First-principles data

## the aqueous cleavage of the Si-O bond of Si(OH)F2-OSiH3 (a cluster model of SiO2) by HF, 3 further explicit waters, etchant at 1 mol/L, an alternative to the lowest path found, associative path
ωB97M-V/C-PCM//B3LYP-D4 results
remark: this method missed its lab check
Gibbs free energy barrier at 25 °C (largest rise from the reactants or any preceding minimum): 42.0 kJ/mol

## wurtzite AlN (P63mc), interstitial C, charge +4, atom: Al with 4 N at 1.79 to 1.96 Å and 1 C at 2.20 Å, 2.2 Å from the defect
PBEsol ΔSCF on r2SCAN geometries results
remark: such values missed their lab check, which had only other elements
Al 2p core-level shift relative to the perfect crystal: 2.56 eV

## amorphous In-Ga-Zn oxide (In:Ga:Zn = 2:2:1), In atom (bonded to 5 O at 2.06 to 2.21 Å), defect-free, quenched sample 1
r2SCAN results
remark: such values missed their lab check, which had only other elements; a learned potential made the glass
¹¹⁵In quadrupole coupling C_Q (eQV_zz/h): -215 MHz
electric field gradient asymmetry parameter: 0.26

## InAs, silicon substitutional on arsenic (Si_As)
r2SCAN+rVV10 with HSE06 band edges + a hydrogenic model with r2SCAN's band mass results
remark: spin-orbit coupling matters here, and is left out; this method missed its lab check
(1−/0) acceptor level above the valence band: 0.02 eV
(1−/0) acceptor level below the conduction band: 0.40 eV
lab value: InAs (F-43m): defect level above the valence band = 20 meV (for Si, acceptor, As site); InAs (zincblende, F-43m): defect level above the valence band = 0.02 eV (for Si, shallow acceptor)

## bare tungsten(110), reaction MoCl5 → MoCl4* + Cl* at a full inhibitor layer of p-toluidine (bound by toluidine → C7H8N* + ½ H2; 2.0 per nm²), less one molecule per cell,, 1.48 nm² cell
rev-vdW-DF2//r2SCAN+rVV10 results
remark: not checked against measurements; other bonds change too
ΔEr for forming the adsorbed products from the non-interacting reactants: -7.18 eV

## Al (Fm-3m, No. 225), [010]-oriented step edge on the (100) face, unreconstructed, one layer high
LDA on rescaled PBEsol geometries results
remark: not checked against measurements; not converged with the slab's thickness or the k-mesh; not resolved from the numerical error
step-step interaction coefficient A (energy per unit length A/w², terrace width w): -166 meV Å

## bare GaAs(110), C atom (bonded to 3 H and N; one of 2 alike) of intact adsorbed SiMe3(NMe2), coverage 0.74 per nm²
HSE06 ΔSCF on r2SCAN+rVV10 geometries results
remark: its lab check passed, but had no case like this
C 1s XPS binding energy referred to the vacuum level of the surface before adsorption and calibrated to a single measured peak: 290.63 eV

## RuSc3C4 (Immm, No. 71), r2SCAN structure, axes a < b < c
HSE06 + Boltzmann transport with a constant relaxation time results
remark: the same calculation in r2SCAN missed its lab check on Hall coefficients for a constant mean free path; the lattice has imaginary phonons at 295 K in one or more functionals; the mean Hall coefficient's sign depends on the scattering that is assumed; so anisotropic that a polycrystal's value can lie far from the mean
ordinary RH at 295 K (H ∥ a, low-field limit, negative if electron-like): 4.17 ×10⁻¹⁰ m³/C
ordinary Hall coefficient R0 at 295 K in a weak field parallel to b (negative for electron-like carriers): 9.67 ×10⁻¹⁰ m³/C
low-field ordinary Hall coeff. (295 K, B ∥ c, n-type negative): 0.549 ×10⁻¹⁰ m³/C
orientation-averaged normal Hall coefficient at 295 K (low field, negative for n-type conduction): 4.80 ×10⁻¹⁰ m³/C

## SiC(CH3)(NCH3)2* → Me-amd* + Si* on the Ir(111) surface, Me-amd: N,N'-dimethylacetamidinate
RPBE//rev-vdW-DF2 results
remark: no saddle was found on the path
peak energy of the proposed reaction pathway with respect to the adsorbed reactant: 0.00 eV

## the aqueous oxidation of the Ge-Ge bond of GeH2F-GeH3 (a cluster model of germanium) by H2O2, 3 further explicit waters, etchant at 1 mol/L, multistep oxidation
B3LYP-D4/C-PCM results
remark: this method missed its lab check; ωB97M-V's barriers for Ge and SiGe are far above those from measured etch rates
increase in Gibbs energy at 25 °C across the pair of points setting the barrier in ωB97M-V: 114.6 kJ/mol

## β-Ga2O3 (C2/m, No. 12), arsenic substitutional on oxygen (As_O), in its lowest form at each charge
HSE06 results
remark: not checked against measurements
trace of the relaxation volume tensor for q = -1, EF at the VBM: 18.7 Å³
relaxation volume (charge state -1, electron reservoir at the CBM): 11.3 Å³
strain derivative of the defect formation energy, dE_f/dε, for biaxial tension in the (001) plane, q = -1, EF at the VBM: -173 meV/%
formation energy change per unit tensile strain under [100] uniaxial stress, q = -1, EF at the valence band maximum: -15 meV/%

## NbAs (I41md, No. 109)
r2SCAN results
remark: not checked against measurements
bulk ballistic G/A along [010] (T = 300 K): 0.0505 ×10¹⁵ S/m²

## pre-reactive complex in the gas-phase reaction of HfCl4 with SiF(OSiH3)3 to give HfCl3F and SiCl(OSiH3)3, singlet; second reactant: a molecular model of a fluoride; surface modeled: silica
PW6B95-D3(BJ)//ωB97X-D3(BJ) results
remark: not checked against measurements
enthalpy minus the summed enthalpies of the isolated reactants, all at 298 K: -50.9 kJ/mol

## amorphous In2O3, O atom (bonded to 4 In; 3.07 Å from the defect) at interstitial H (charge -1; as H on metal; nearest metals In at 1.8 Å, In at 2.0 Å, In at 2.8 Å, In at 3.2 Å and In at 3.3 Å)
r2SCAN results
remark: not checked against measurements; a learned potential made the glass; usually not the lowest form at this charge; without the cell's charged background, about 0.2 eV higher per unit of positive charge; with the core hole its sign may differ
initial-state O 1s core-level binding energy shift relative to the O average in the defect-free film: 0.22 eV
O 1s binding energy shift in the initial-state approximation, relative to the same atom without the defect: 0.01 eV

## the fourth intermediate in the aqueous cleavage of the Si-N bond of Si(NH2)3-NHSiH3 (a cluster model of silicon nitride) by H3PO4, 3 further explicit waters, etchant at 1 mol/L, associative path; at this point: adduct
ωB97M-V/SMD//B3LYP-D4 results
WBI(Si–N_leaving): 0.43
IAO-derived charge of the silicon center: 1.73 e
q_IAO(leaving N): -0.93 e
new-bond Si–O Wiberg index: 0.63

## gas-phase dissociative ionization e⁻ + ZnMe2 → ZnMe⁺ + CH3 + 2 e⁻
ωB97M-V//ωB97X-D3(BJ) results
remark: not checked against measurements
0 K thermochemical limit for the reaction: 10.43 eV

## gaseous GaF2(thf), name: difluoro(tetrahydrofuran)gallium
ωB97M-V//ωB97X-D3(BJ) results
remark: not checked against measurements
IE_ad: 6.79 eV

## isolated neutral Rb–Au diatomic system, lowest electronic state found, the interaction energy over the bare nuclei's repulsion
scalar-relativistic r2SCAN results
remark: not checked against measurements
screening function Φ(R = 0.8 Å): 0.0123
screening function Φ(R = 0.9 Å): 0.00847
screening function Φ(R = 1 Å): 0.00584
screening function Φ(R = 1.1 Å): 0.00406
screening function Φ(R = 1.2 Å): 0.00284
screening function Φ(R = 1.3 Å): 0.00199

## the gas-phase dissociative electron attachment e⁻ + AlH3(C2H4) → AlH2(C2H4) + H⁻
B2GP-PLYP-D3(BJ)//ωB97X-D3(BJ) results
remark: not checked against measurements
0 K thermochemical limit for the reaction: 2.29 eV

## the aqueous cleavage of the Si-O bond of Si(NHSiH3)2(OH)-OSiH3 (a cluster model of silicon oxynitride) by HF with H3O⁺, 3 further explicit waters, etchant at 1 mol/L, its parts already together, associative path
LC-ωPBE-D3(BJ)/SMD//B3LYP-D4 results
remark: this method missed its lab check
Gibbs free energy barrier at 25 °C (largest rise from the reactants or any preceding minimum): 47.6 kJ/mol
log₁₀(k_TST/s⁻¹) per bond (25 °C, [preassociated etchant] = 1 M): 4.5

## gas-phase reaction Fe(CO)4(py) → Fe(CO)3(py) + CO, py: pyridine
PBE0-D3(BJ) results
remark: this method missed its lab check; a ground state's spin is unsure
bond dissociation enthalpy, ΔH_298: 113.9 kJ/mol
reaction entropy ΔSr (298 K, 1 bar): 195 J/(mol K)

## 4H-SiC (P63mc), Co on C's site, on the 2a site with 4 Si neighbours at a mean 1.89 Å
r2SCAN with HSE06 band edges results
remark: less sure for a partly filled d or f shell; a charge may not be stable; the host's gap may be too narrow; this method missed its lab check
(0/1+) donor level above the valence band: 2.38 eV
(0/1+) donor level below the conduction band: 0.76 eV
(1−/0) acceptor level above the valence band: 2.60 eV
(1−/0) acceptor level below the conduction band: 0.54 eV

## wurtzite AlN with In on 8.33% of the cation sites, with the dopants confined to every second basal plane, stress-free, Al44In4N48 cell, uniform polarization reversal through the layered hexagonal structure
r2SCAN+rVV10 results
remark: not checked against measurements
ferroelectric switching barrier: 281.3 meV per formula unit
energy of the polarization-reversed state with respect to the starting state, for a fixed dopant arrangement: 0.0 meV per formula unit
c-axis spontaneous polarization, half the polarization change on switching: 132.8 μC/cm2

## GaN (P63mc, No. 186), extrinsic stacking fault (ESF) on (0001)
r2SCAN results
remark: not checked against measurements
planar fault energy: 79.5 mJ/m²
unrelaxed fault energy: 80.2 mJ/m²